Calculated properties

DFT (LDA) run on cesium lead arsenide (CsPbAs) (space group R3m), (010) surface plane, 10.9 Å film (remark: doubtful: it includes the strain energy of another functional's geometry) finished: surface energy = 0.43 J/m2
SevenNet-l3i5 (machine-learned potential) run on Rh7Co2 intermetallic (space group P-31m), (0001) surface plane, 12.8 Å film (remark: not the ground state) finished: surface energy = 1.33 J/m2
DFT-PBEsol run on Bi2AsTe (space group R-3m), (10-10) surface, 7.8 Å film finished: surface energy = 0.42 J/m2
DFT-PBEsol run on Mg5LaY2 intermetallic (space group I4/mmm), (100) surface plane, 13.2 Å film finished: surface energy = 0.99 J/m2
hybrid DFT (HSE06) run on strontium manganese antimonide (SrMnSb2) (space group P4/nmm), (100) surface plane, 6.5 Å film (remark: not the ground state; doubtful: it includes the strain energy of another functional's geometry) finished: surface energy = 1.02 J/m2
SevenNet-0+D3(BJ) (machine-learned potential) run on Cd2HgTe3 (space group Cmc21), (110) surface, 13.8 Å film finished: surface energy = 0.26 J/m2
DFT (r2SCAN) run on Ti3Fe2Ga (space group P4/mmm), (101) surface, 8.3 Å film finished: surface energy = 2.38 J/m2
hybrid DFT (HSE06) run on yttrium rhenium silicide (YRe4Si2) (space group P42/mnm), (001) surface plane, 6.2 Å film (remark: doubtful: it includes the strain energy of another functional's geometry) finished: surface energy = 3.17 J/m2